First-principles data

According to r2SCAN-D4//ωB97X-D3(BJ), gaseous CHI3 (name: triiodomethane) (remark: not checked against measurements) has an adiabatic IE with rearrangement upon ionization of 8.86 eV, a vertical electron affinity of 1.20 eV, an adiabatic electron affinity Eea of 1.86 eV and a VDE of the anion of 2.52 eV.

At the ωB97M-V//ωB97X-D3(BJ) level, gaseous GeCl(PMe3) (name: chloro(trimethylphosphine)germanium) (remark: not checked against measurements) shows an adiabatic ionization energy of 6.01 eV.

At the ωB97M-V//ωB97X-D3(BJ) level, gaseous CF2I (name: difluoroiodomethyl radical) shows an adiabatic ionization energy of 8.02 eV.

According to CCSD(T)//ωB97X-D3(BJ), gaseous GeH2 (name: germylene) (remark: not checked against measurements) has an adiabatic ionisation energy (cation relaxes to weakly associated fragments) of 8.89 eV, a vertical electron affinity of 1.03 eV, an adiabatic electron affinity Eea of 1.06 eV and a VDE of the anion of 1.05 eV.

At the r2SCAN-D4//ωB97X-D3(BJ) level, gaseous BH2I (name: iodoborane) shows an adiabatic ionization energy of 9.73 eV.

According to r2SCAN-D4//ωB97X-D3(BJ), gaseous AlMe2(tBu) (name: (tert-butyl)dimethylaluminium) has an adiabatic ionization energy of 7.36 eV.

At the r2SCAN-D4//ωB97X-D3(BJ) level, gaseous NHF2 (name: difluoroamine) (remark: not checked against measurements) shows an adiabatic ionization energy of 10.90 eV, an EA_ad (anion is a loosely bound fragment complex) of 1.93 eV and an anion vertical detachment energy (anion consists of loosely bound fragments) of 3.69 eV.

At the ωB97M-V//ωB97X-D3(BJ) level, gaseous (CH3)3CCCHC(O)C(CH3)3 (remark: not checked against measurements) shows an adiabatic ionization energy of 6.85 eV.

At the B2GP-PLYP-D3(BJ)//ωB97X-D3(BJ) level, gaseous WO2(NEtMe)2 (name: bis(ethylmethylamido)dioxotungsten) (remark: not checked against measurements) shows an adiabatic ionization energy of 7.99 eV, an adiabatic electron affinity Eea of 0.28 eV and a VDE of the anion of 1.20 eV.

At the B2GP-PLYP-D3(BJ)//ωB97X-D3(BJ) level, gaseous NiBr (name: nickel monobromide) (remark: not checked against measurements; a ground state's spin is unsure) shows an adiabatic ionization energy of 9.56 eV.

At the ωB97M-V//ωB97X-D3(BJ) level, gaseous CHF2CF2CHF2 (name: 1,1,2,2,3,3-hexafluoropropane) shows an adiabatic ionization energy of 11.44 eV.

At the ωB97M-V//ωB97X-D3(BJ) level, gaseous [CuI]2 (name: copper monoiodide dimer) (remark: not checked against measurements) shows an adiabatic ionization energy of 8.72 eV and an adiabatic electron affinity (anion optimises to a rearranged structure) of 1.30 eV.

According to ωB97M-V//ωB97X-D3(BJ), gaseous C8H23O4Si4 (SMILES [CH2][Si]1(C)O[Si](C)(C)O[Si](C)(C)O[Si](C)(C)O1) (remark: not checked against measurements) has an adiabatic IE with rearrangement upon ionization of 5.20 eV.

At the CCSD(T)//ωB97X-D3(BJ) level, gaseous VMe3 (name: trimethylvanadium) (remark: not checked against measurements) shows an adiabatic IE with rearrangement upon ionization of 6.63 eV, a vertical electron affinity of 0.85 eV, an adiabatic electron affinity Eea of 1.12 eV and a VDE of the anion of 1.31 eV.

At the CCSD(T)//ωB97X-D3(BJ) level, gaseous Mo(CO)2(CNMe) (name: dicarbonyl(methyl isocyanide)molybdenum) (remark: not checked against measurements; a ground state's spin is unsure) shows an adiabatic ionization energy of 6.94 eV.

At the r2SCAN-D4//ωB97X-D3(BJ) level, gaseous SiH3(CF3) (name: (trifluoromethyl)silane) (remark: not checked against measurements; the ion is at best metastable) shows an adiabatic ionization energy of 10.56 eV and a VDE of the anion of 1.43 eV.

According to B2GP-PLYP-D3(BJ)//ωB97X-D3(BJ), gaseous SeO2Br2 (name: dibromodioxoselenium) (remark: not checked against measurements; the ion is at best metastable) has an adiabatic ionization energy of 11.14 eV.

At the B2GP-PLYP-D3(BJ)//ωB97X-D3(BJ) level, gaseous Sn(CH2tBu)Cl3 (name: trichloro(neopentyl)tin) (remark: not checked against measurements; the ion is at best metastable) shows an adiabatic ionization energy of 9.65 eV.

According to r2SCAN-D4//ωB97X-D3(BJ), gaseous PhNMe2 (name: N,N-dimethylaniline) has an adiabatic ionization energy of 6.95 eV.

According to B2GP-PLYP-D3(BJ)//ωB97X-D3(BJ), gaseous WCl5(NHMe) (name: pentachloro(methylamido)tungsten) (remark: not checked against measurements; the ion is at best metastable) has an adiabatic ionization energy of 8.97 eV.

At the ωB97M-V//ωB97X-D3(BJ) level, gaseous Al(SiMe3) (name: (trimethylsilyl)aluminium) (remark: not checked against measurements) shows an adiabatic ionization energy of 6.47 eV.

According to CCSD(T)//ωB97X-D3(BJ), gaseous WMe3 (name: trimethyltungsten) (remark: not checked against measurements; a ground state's spin is unsure) has an adiabatic ionization energy of 7.01 eV.

At the r2SCAN-D4//ωB97X-D3(BJ) level, gaseous BF(NH2)2 (name: diaminofluoroborane) (remark: not checked against measurements) shows an adiabatic ionization energy of 9.26 eV.

According to ωB97M-V//ωB97X-D3(BJ), gaseous MoCl2(OiPr) (name: dichloro(isopropoxo)molybdenum) (remark: not checked against measurements) has an adiabatic ionization energy of 7.85 eV.